Computed values

Formula  Symmetry  Theory  Formation energy per atom [eV atom⁻¹]
CdAlInGeSbAs3  P1  PET-OMat-S (machine-learned potential)  -0.16